clean m-HfO2(-111), F atom (bonded to N; one of 3 alike) of intact adsorbed NF3, adsorbed at an areal density of 0.76/nm²
functional: r2SCAN ΔSCF on r2SCAN+rVV10 geometries
remark: its lab check passed, but had no case like this; at best metastable, as a reacted form is lower; less sure, as electrons probably drifted into a level that the hole pulls down
F 1s binding energy (referenced to the vacuum level of the adsorbate-free surface, calibrated to one measured line): 693.78 eV